formula; symmetry; functional; net moment [μB/atom]
Ba2LaAg; P4mm; r²SCAN; 0.0